{"formula": "C3H6ClN3", "sg": "P2_1/c", "xc": "r2SCAN+rVV10", "formation energy [eV per atom]": -0.16}
{"formula": "Ca2Pd3CuGa4 intermetallic", "sg": "P-4m2", "xc": "r2SCAN", "formation energy [eV per atom]": -0.65}
{"formula": "Ca6Tl5Sn intermetallic", "sg": "Cmmm", "xc": "r2SCAN", "formation energy [eV per atom]": -0.56}
{"formula": "Au2AlSn intermetallic", "sg": "P2_1/m", "xc": "r2SCAN", "formation energy [eV per atom]": -0.21}